DFT (r2SCAN) predicts that double perovskite Cs2LiLuCl6 has a net magnetic moment μ of 0.0 μ_B/atom.

DFT (r2SCAN) predicts that monoclinic Y7H2O7F5 (C2/m, monoclinic) has a ΔH_f of -3.7 eV atom⁻¹.

the study of adsorption in HSE06+D4 (starting from r²SCAN's structures) gives the (10-10) surface plane of hexagonal NiSn (P6_3/mmc, hexagonal) an energy of adsorption of hydrogen from D4-corrected HSE06 of -0.61 eV.

r²SCAN+U gives tetragonal BaTi4O6 (P4/mmm, tetragonal) a bulk modulus K of 175 GPa.

DFT-PBEsol gives rhombohedral Ce6BeO12 (R-3, rhombohedral) a net magnetic moment μ of 0.1 μ_B/atom.

DFT (r2SCAN) predicts that trigonal Cs3ReO5 (P3_121, trigonal) has a self-trapping energy E_ST of a hole of 1.36 eV and a self-trapped hole level depth of 2.85 eV.

DFT (r2SCAN) gives hexagonal TiNiRh2 (P6_3/mmc, hexagonal) a rigidity modulus of 117 GPa and a Young's modulus of 301 GPa.

r²SCAN+rVV10 predicts that Ba2YPaO6 (Fm-3m) has a ΔH_f of -3.7 eV atom⁻¹.

DFT (r2SCAN) gives the (20-1) surface plane of monoclinic Cd20PdSe21 (C2/m, monoclinic) a surface energy σ of 0.4 J/m².

PBEsol, at the ground state's structure gives tetragonal SrLaAlGeN4 (I-4, tetragonal) (site: Sr) a predicted Ce³⁺ 5d level position below the host CBM of 0.88 eV.

DFT (r2SCAN) predicts that the (113) surface plane of orthorhombic MnFeAl3Si (Amm2, orthorhombic) (remark: may be polar) has a surface energy σ of 1.9 J/m².

hybrid DFT (HSE06) gives tetragonal Ag2HgGeSe4 (I-4, tetragonal) a theoretical min. direct gap of 0.81 eV.